Calculated properties

compound; theory; closest Ir-Ir approach [Å]
the Σ73 (830)[001] symmetric tilt grain boundary in fcc Ir; DFT (r2SCAN); 2.36